First-principles data

DFT (LDA) gives MnNbSe<sub>4</sub> in P-6m2 a magnetic moment per atom of 0.20 μB/atom.